DFT results

Formula  Space group  System  Theory  Calculated band gap E_g [eV]
LiKTe  P4/nmm, no. 129  -  optB88-vdW  2.3
AuPtCa2  Amm2, no. 38  -  r2SCAN+SOC  0.0
NaBaBO3  C2/m  -  LDA  3.7
Ni3Ta  -  film, in (0001) orientation,, ~13 Å thick, outermost Ni replaced by Cu  HSE06  0.0
ZnCoRuTa  F-43m, no. 216  -  r2SCAN  0.0
Ba2Pt2InPbGe4  P4mm  -  r2SCAN  0.0
Ti2Al3  I4/mmm  (100) surface, 5.6 Å film  HSE06  0.0
Ni3Te2Se4  C2/m  (010) surface, 3.7 Å film  HSE06  0.0
HgPb2F6  Immm, no. 71  (100) slab, 8.2 Å slab  r2SCAN  3.4
CuZn3Ga  Cmcm  (010) surface, 5.7 Å film  HISS  0.0
CuY2La  P4/mmm, no. 123  -  HSE06  0.0
Hf2Br5I  Amm2  -  HSE06+D3(BJ)  0.6
VTi2Hf2Se10  C2/m, no. 12  2D form, layer count 2  HSE06+D3(BJ)  0.0
SnPb2S3  Pmmn, no. 59  (110) slab, 11.7 Å slab  TASK  1.8
Sn2HfS4Se2  C2/m, no. 12  2D form, layer count 2  HSE06+D3(BJ)  1.3
Ni2Co10RhIr  Pm, no. 6  -  r2SCAN  0.0
In3Yb  -  film, in (111) orientation,, ~8 Å thick, outermost In replaced by Ga  HSE06  0.0
Cs2In2As2O  C2/m  (010) surface, 10.8 Å film  LDA  0.7
Cs5F4Cl  C2/m  (110) surface, 8.1 Å film  HSE06  5.5
RhPd7Mo  Fmm2, no. 42  -  r2SCAN-L  0.0
potassium trichloride  P-1, no. 2  (001) slab, 7.6 Å slab  HSE06  4.4
Ni2CoMo3Si3  Imm2, no. 44  (100) slab, 7.4 Å slab  HSE12  0.0
Y5SiSe4  I4/m, no. 87  (100) slab, 9.0 Å slab  r2SCAN  0.0
AlNiIrY2  Imm2, no. 44  (100) slab, 4.1 Å slab  r2SCAN  0.0